First-principles data

Crystal  Symmetry  System  Functional  Remark  E_surf [J/m²]
Ag2FeLa5  Pbam  (010) face, 12.2 Å slab  vdW-DF3-opt2  doubtful: it includes the strain energy of another functional's geometry  0.84
chromium dinitride  P-6m2  (11-20) face, 6.7 Å slab  MACE-MPA-0+D3(BJ) (machine-learned potential)  -  2.75
Sc5GeSe5  C2/m  (100) face, 5.7 Å slab  GGA-PBEsol  -  1.43
CoPd2K2S4  Fmmm  (110) face, 7.9 Å slab  r²SCAN  -  0.77
Sc2SbTe  P63/mmc  (11-20) face, 6.1 Å slab  GGA-PBEsol  -  1.06
YbAgBi  P63mc  (10-10) surface, 8.3 Å film  GGA-PBEsol  -  0.92
germanium ditelluride  I-42d  (110) face, 8.2 Å slab  LDA  -  0.43
Ni5Ir  C2/m  (100) face, 15.0 Å slab  MACE-MPA-0 (machine-learned potential)  -  2.45
BaSr3Zn2  P4mm  (110) surface, 11.1 Å film  BEEF-vdW  doubtful: it includes the strain energy of another functional's geometry  0.45
La6Al7  R-3m  (10-11) surface, 9.9 Å film  HSE06  doubtful: it includes the strain energy of another functional's geometry  1.04
Mg5AgIn4  P4/mmm  (110) surface, 9.2 Å film  GGA-PBEsol  -  0.72
Ni5Pt2  C2/m  (001) face, 11.3 Å slab  MEAM (force field)  -  1.84
NiPdSb  F-43m  (110) face, 6.2 Å slab  HSE06  doubtful: it includes the strain energy of another functional's geometry  1.07
Pd5Rh  Cmmm  (010) face, 17.4 Å slab  PET-OMAD-S (machine-learned potential)  -  1.72
PtRhW  Imm2  (100) face, 5.5 Å slab  r²SCAN+SOC  doubtful: it includes the strain energy of another functional's geometry  2.63
CuPdPtHf  I-4m2  (100) face, 9.9 Å slab  r²SCAN+SOC  -  2.25